zinc-blende GaN [F4̄3m, No. 216], P at the N position, growth conditions giving the lowest defect formation energy by r2SCAN with HSE06 band edges -> charge-state +1 formation energy (EF at the VB maximum) 1.82 eV, charge-state 0 formation energy (EF at the VB maximum) 2.49 eV